Q: What does HISS+SOC give for the (11-20) face of SnBa2Te3 (No. 164) (4.8 Å film)?
A: The calculated smallest direct gap is 2.379 eV.

Q: What does HSE12s give for the (010) face of PdHfSi (No. 11) (3.9 Å film)?
A: The calculated smallest direct gap is 0.428 eV.

Q: What does WC give for the (010) face of ZnCu2SiS3Te (No. 8) (11.3 Å film)?
A: The calculated smallest direct gap is 1.508 eV.

Q: What does r2SCAN+D3(BJ)-ATM give for BiRhSe (No. 198)?
A: The calculated smallest direct gap is 0.811 eV.

Task: estimate the HSE06 result for a (100)-cut slab of CdBa2B2O6 (about 8 Å thick, with Ca for the outermost Ba).
Answer: calculated smallest direct gap 4.092 eV

Task: estimate the sX-LDA result for a sheet of YbOBr (P4/nmm) (3 layers) (remark: 4f levels left out).
Answer: calculated smallest direct gap 5.428 eV

Q: What does mTASK give for the (001) surface of Cs2PdH2 (Pnnm) (8.1 Å film) (remark: doubtful: the result may have an error that comes from the set-up or the analysis)?
A: The calculated smallest direct gap is 2.352 eV.

Task: estimate the HSE06 result for Ti2CeO6 (No. 162).
Answer: calculated smallest direct gap 3.438 eV
When Ti2CeO6 (C2/m) is measured, the band gap is 2.7 eV.

Q: What does HSE12 give for a two-dimensional crystal of PdGeS3 (No. 36) (2 layers)?
A: The calculated smallest direct gap is 2.613 eV.

Task: estimate the LDA result for a two-dimensional crystal of SnSe5 (No. 12) (4 layers).
Answer: calculated smallest direct gap 0.796 eV

Task: estimate the HSE06@PBE result for Zn2MgS3 (No. 119).
Answer: calculated smallest direct gap 3.662 eV

Q: What does HSE06 give for the (11-20) face of Cu2CaS2 (No. 164) (15.4 Å film)?
A: The calculated smallest direct gap is 2.278 eV.

Q: What does HISS give for the (11-20) surface of HgZn3S4 (P3m1) (9.6 Å film)?
A: The calculated smallest direct gap is 3.080 eV.

Task: estimate the PBEsol result for the (010) face of Mg3SSe2 (No. 9) (6.2 Å film).
Answer: calculated smallest direct gap 2.806 eV

Task: estimate the r2SCAN result for NbRhO4 (No. 109).
Answer: calculated smallest direct gap 1.211 eV

Task: estimate the HSE06 result for SrHSBr (No. 186).
Answer: calculated smallest direct gap 5.157 eV

Task: estimate the HSE06 result for Cs2PoI6 (No. 225).
Answer: calculated smallest direct gap 2.726 eV

Q: What does HISS give for Nb2MgS4 (No. 58)?
A: The calculated smallest direct gap is 1.507 eV.

Task: estimate the HISS+SOC result for the (110) surface of Sr2OTe (Cmcm) (12.2 Å film).
Answer: calculated smallest direct gap 2.588 eV

Q: What does HSE06 give for AuCuRb2Cl6 (No. 139)?
A: The calculated smallest direct gap is 1.405 eV.

Q: What does rVV10 give for a two-dimensional crystal of nickel(IV) oxide (No. 186) (1 layer)?
A: The calculated smallest direct gap is 1.488 eV.

Q: What does HISS+SOC give for a sheet of Li2SeI6 (R-3) (2 layers)?
A: The calculated smallest direct gap is 2.465 eV.

Task: estimate the HSE06 result for BaAl2S4 (P4/nbm).
Answer: calculated smallest direct gap 4.971 eV
Measurements on BaAl2S4 (cubic, Pa-3) find a band gap of 4.1 eV.

Q: What does PBEsol give for the (11-20) face of Tl2YNaCl6 (No. 148) (15.0 Å film)?
A: The calculated smallest direct gap is 3.584 eV.